compound; symmetry; system; functional; remark; result
Hf3TiFe8; R3m; -; PBEsol+DMFT; -; "long-time d-shell moment in the paramagnet (maximum over sites) 0.942 Bohr magnetons; largest equal-time local magnetic moment of any d shell 2.030 Bohr magnetons; quasiparticle mass enhancement factor m*/mb 2.147"
K6Fe2O5; #8; +1.6% strain along the [001] axis, no transverse cell relaxation; PBEsol+DMFT; -; "long-time d-shell moment in the paramagnet (maximum over sites) 3.816 Bohr magnetons; largest equal-time local magnetic moment of any d shell 3.873 Bohr magnetons"
3R-Nb2CS2; -; uniaxial strain ε = -1.6% along [11-20]; PBEsol+DMFT; -; "long-time d-shell moment in the paramagnet (maximum over sites) 0.000 Bohr magnetons; largest equal-time local magnetic moment of any d shell 1.659 Bohr magnetons; quasiparticle mass enhancement factor m*/mb 1.045"
HfMoSn2Se8; #12; -0.75% biaxial strain parallel to (010); PBEsol+DMFT; -; "long-time d-shell moment in the paramagnet (maximum over sites) 1.299 Bohr magnetons; largest equal-time local magnetic moment of any d shell 2.150 Bohr magnetons; quasiparticle mass enhancement factor m*/mb 1.922"
CrHf2NbN4; #12; at the lattice parameters of CrTi2NbN4; PBEsol+DMFT; -; "long-time d-shell moment in the paramagnet (maximum over sites) 0.909 Bohr magnetons; largest equal-time local magnetic moment of any d shell 1.970 Bohr magnetons; quasiparticle mass enhancement factor m*/mb 1.877"
TiAu4; #12; -; PBEsol+DMFT; -; "long-time d-shell moment in the paramagnet (maximum over sites) 0.235 Bohr magnetons; largest equal-time local magnetic moment of any d shell 1.659 Bohr magnetons; quasiparticle mass enhancement factor m*/mb 1.202"
RhSBr; #156; -; PBEsol+DMFT; -; "long-time d-shell moment in the paramagnet (maximum over sites) 0.016 Bohr magnetons; largest equal-time local magnetic moment of any d shell 1.197 Bohr magnetons"
La2MnZnAs2S2; #115; +1% biaxial strain in (100), no Poisson relaxation; PBEsol+DMFT; -; "long-time d-shell moment in the paramagnet (maximum over sites) 4.589 Bohr magnetons; largest equal-time local magnetic moment of any d shell 4.638 Bohr magnetons"
MnFe2PtPd2; #12; at the lattice parameters of MnFe2PtNi2; PBEsol+DMFT; -; "long-time d-shell moment in the paramagnet (maximum over sites) 3.417 Bohr magnetons; largest equal-time local magnetic moment of any d shell 3.611 Bohr magnetons"
CrNi3S6; R-3; on the lattice of CrMn3S6; PBEsol+DMFT; -; "long-time d-shell moment in the paramagnet (maximum over sites) 2.191 Bohr magnetons; largest equal-time local magnetic moment of any d shell 2.739 Bohr magnetons"
VTe2 (vanadium ditelluride); #186; -; PBEsol+DMFT; -; "long-time d-shell moment in the paramagnet (maximum over sites) 0.922 Bohr magnetons; largest equal-time local magnetic moment of any d shell 2.111 Bohr magnetons; quasiparticle mass enhancement factor m*/mb 1.884"
FePb4; #124; at the lattice parameters of FeSn4; PBEsol+DMFT; -; "long-time d-shell moment in the paramagnet (maximum over sites) 0.650 Bohr magnetons; largest equal-time local magnetic moment of any d shell 1.851 Bohr magnetons; quasiparticle mass enhancement factor m*/mb 1.513"
Hf6CoSe2; #189; uniaxial strain ε = +1.6% along [1-100]; PBEsol+DMFT; -; "long-time d-shell moment in the paramagnet (maximum over sites) 0.099 Bohr magnetons; largest equal-time local magnetic moment of any d shell 1.438 Bohr magnetons; quasiparticle mass enhancement factor m*/mb 1.045"
Sc2MnAuC; #123; -; PBEsol+DMFT; not the ground state; "long-time d-shell moment in the paramagnet (maximum over sites) 1.704 Bohr magnetons; largest equal-time local magnetic moment of any d shell 2.456 Bohr magnetons; quasiparticle mass enhancement factor m*/mb 2.446"
tetragonal SrCuO2; -; -; PBEsol+DMFT; -; "long-time d-shell moment in the paramagnet (maximum over sites) 0.165 Bohr magnetons; largest equal-time local magnetic moment of any d shell 0.751 Bohr magnetons; quasiparticle mass enhancement factor m*/mb 1.603"
TaNbC2; #187; at a pressure of 5 GPa; PBEsol+DMFT; -; "long-time d-shell moment in the paramagnet (maximum over sites) 0.086 Bohr magnetons; largest equal-time local magnetic moment of any d shell 1.654 Bohr magnetons; quasiparticle mass enhancement factor m*/mb 1.028"
BaCoGa6; #123; at a pressure of 15 GPa; PBEsol+DMFT; -; "long-time d-shell moment in the paramagnet (maximum over sites) 0.180 Bohr magnetons; largest equal-time local magnetic moment of any d shell 1.316 Bohr magnetons; quasiparticle mass enhancement factor m*/mb 1.178"
Ca3Cu2O5; Immm; +1% biaxial strain in the (010) plane; PBEsol+DMFT; -; "long-time d-shell moment in the paramagnet (maximum over sites) 0.721 Bohr magnetons; largest equal-time local magnetic moment of any d shell 0.898 Bohr magnetons"
Co2Cu3Au3; P2/m; -; PBEsol+DMFT; -; "long-time d-shell moment in the paramagnet (maximum over sites) 1.511 Bohr magnetons; largest equal-time local magnetic moment of any d shell 1.823 Bohr magnetons; quasiparticle mass enhancement factor m*/mb 5.030"
D022 VPt3; -; +2.4% biaxial strain in (001), no Poisson relaxation; PBEsol+DMFT; -; "long-time d-shell moment in the paramagnet (maximum over sites) 0.691 Bohr magnetons; largest equal-time local magnetic moment of any d shell 1.992 Bohr magnetons; quasiparticle mass enhancement factor m*/mb 1.402"
FeIn2S4; I-4; -; PBEsol+DMFT; -; "long-time d-shell moment in the paramagnet (maximum over sites) 3.422 Bohr magnetons; largest equal-time local magnetic moment of any d shell 3.488 Bohr magnetons"
LiAg2MoO3F3; #146; -; PBEsol+DMFT; -; "long-time d-shell moment in the paramagnet (maximum over sites) 0.047 Bohr magnetons; largest equal-time local magnetic moment of any d shell 1.541 Bohr magnetons"
ReNb2S3Se3; #156; -; PBEsol+DMFT; -; "long-time d-shell moment in the paramagnet (maximum over sites) 0.133 Bohr magnetons; largest equal-time local magnetic moment of any d shell 1.694 Bohr magnetons; quasiparticle mass enhancement factor m*/mb 1.039"
Ni3Mn3Ga2; #47; -; PBEsol+DMFT; not the ground state; "long-time d-shell moment in the paramagnet (maximum over sites) 3.218 Bohr magnetons; largest equal-time local magnetic moment of any d shell 3.439 Bohr magnetons"